Simulation summary

Crystal, Space group, Functional, Remark, InGa4P4Sb–InGa4N4Sb mixing energy (Cm endmembers as reference) [meV/atom]
InGa4P3NSb, Cm, optPBE-vdW, doubtful: it includes the strain energy of another functional's geometry, 23.88
Ga4InP2N2Sb, No. 8, optPBE-vdW, doubtful: it includes the strain energy of another functional's geometry, 41.12